DD-PBE0 on HSE06 geometries gives C on N's site next to S on N's site in wurtzite AlN [P63mc] (charge +1, spin 1/2, about Cs symmetry, nucleus: Al with 2 N at 1.84 Å, 1 C at 1.94 Å and 1 S at 2.30 Å, 1.94 Å from the atom with the most spin) a quadrupole coupling eQVzz/h of ²⁷Al of 18.8 MHz and a net spin on the atom (in its Voronoi cell) of 0.037 electrons. PBEsol on HSE06 geometries predicts that N on O's site next to a vacancy of O in θ-Al2O3 [C2/m] (charge 0, spin 1/2, on the O site with 3 Al at a mean 1.83 Å and the O site with 4 Al at a mean 1.93 Å, about Cs symmetry, nucleus: Al with 4 O at 1.87 to 1.95 Å and 1 N at 1.89 Å, 3.43 Å from the atom with the most spin, mean of 2 alike) (remark: this charge is never the stable one) has a quadrupole coupling eQVzz/h of ²⁷Al of -12.4 MHz and a net spin on the atom (in its Voronoi cell) of 0.089 electrons.